Q: What does SCAN+rVV10 give for SnSTe (space group R-3m)?
A: The formation energy is -0.18 eV/atom.

Task: estimate the RPA@r²SCAN result for BaPbSeTe (space group R3m).
Answer: formation energy -1.35 eV/atom

Task: estimate the MS-PBEl result for RhCu₂Al₄ (space group Cmmm) (remark: doubtful: it includes the strain energy of another functional's geometry).
Answer: formation energy -0.54 eV/atom

Q: What does rev-vdW-DF2 give for ZrPt₂Se₄Te₂ (space group P3m1)?
A: The formation energy is -0.62 eV/atom.

Task: estimate the DFT-r2SCAN result for Ni2CoCuIn2 (space group P3m1) (remark: doubtful: it includes the strain energy of another functional's geometry).
Answer: formation energy 0.02 eV/atom

Q: What does RPA@r²SCAN give for MoGaOF₂ (space group P4/mmm)?
A: The formation energy is -1.45 eV/atom.

Q: What does DFT-r2SCAN give for WRh₃ (space group P6₃/mmc)?
A: The formation energy is -0.28 eV/atom.

Q: What does DFT-r2SCAN give for YbCo₂O₄ (space group P2/m)?
A: The formation energy is -1.91 eV/atom.

Task: estimate the BEEF-vdW result for YTaPb (space group P4/nmm).
Answer: formation energy -0.06 eV/atom

Task: estimate the DFT-r2SCAN result for SrCaZn₂Cl₈ (space group I-4).
Answer: formation energy -2.06 eV/atom

Task: estimate the r²SCAN+SOC result for La₄SbP₂Se (space group P2/m).
Answer: formation energy -1.90 eV/atom

Task: estimate the DFT-r2SCAN result for CoNi₆Cu₅ (space group Immm).
Answer: formation energy 0.06 eV/atom

Q: What does DFT (LDA) give for FeSn₅ (space group I4/mcm) (remark: doubtful: it includes the strain energy of another functional's geometry)?
A: The formation energy is 0.11 eV/atom.

Q: What does DFT-PBEsol give for ZrPd₅Ga (space group P4/mmm)?
A: The formation energy is -0.74 eV/atom.

Task: estimate the DFT-HSE06 result for Li₂MgSiS₂Te₂ (space group C2).
Answer: formation energy -0.98 eV/atom

Q: What does DFT-r2SCAN give for CuPd₄In (space group Cmmm)?
A: The formation energy is -0.34 eV/atom.

Task: estimate the rev-vdW-DF2 result for Ti₄S₆TeSe (space group P1).
Answer: formation energy -1.21 eV/atom

Task: estimate the MACE-MPA-0+D3(BJ) (machine-learned potential) result for Hf₃PtS₇Se (space group P3m1).
Answer: formation energy -1.34 eV/atom

Task: estimate the r²SCAN+D3(BJ)-ATM result for Cd₂Zn₃Te₂O₃ (space group P1).
Answer: formation energy -0.94 eV/atom

Q: What does r²SCAN+D3(BJ) give for Mo2W2S5Te3 (space group P3m1)?
A: The formation energy is -0.66 eV/atom.

Task: estimate the DFT-r2SCAN result for Nb3VSe10 (space group Pm).
Answer: formation energy -0.59 eV/atom

Task: estimate the PET-OMat-S (machine-learned potential) result for ZrAu₇ (space group Fm-3m).
Answer: formation energy -0.11 eV/atom

Q: What does DFT (LDA) give for Sn₄H₈N₂S₂ (space group C2/c) (remark: doubtful: it includes the strain energy of another functional's geometry)?
A: The formation energy is 0.12 eV/atom.

Q: What does DFT-HSE06 give for Pt3Ni2Al (space group Cmmm) (remark: doubtful)?
A: The formation energy is -0.71 eV/atom.

Task: estimate the DFT-r2SCAN result for NaSnCl3 (space group Pm).
Answer: formation energy -1.46 eV/atom

Q: What does DFT-PBEsol give for Sr2ScAgO6 (space group Fm-3m)?
A: The formation energy is -2.08 eV/atom.

Task: estimate the PBEsol+D3(BJ) result for MgZn₃Se₄ (space group Cm) (remark: doubtful: it includes the strain energy of another functional's geometry).
Answer: formation energy -0.71 eV/atom

Task: estimate the MS1 result for Cs₂BaCdAs₂ (space group C2) (remark: doubtful: it includes the strain energy of another functional's geometry).
Answer: formation energy -0.63 eV/atom

Task: estimate the rVV10 result for HfTiMoS₆ (space group R3).
Answer: formation energy -1.22 eV/atom

Task: estimate the TM result for Cu₅SnSi (space group P4/mmm) (remark: doubtful: it includes the strain energy of another functional's geometry).
Answer: formation energy -0.03 eV/atom

Task: estimate the vdW-DF result for Cd3ZnSe3Te (space group Pmm2).
Answer: formation energy -0.61 eV/atom

Q: What does DFT-HSE06 give for CeFeSi₂ (space group Cmcm)?
A: The formation energy is -0.33 eV/atom.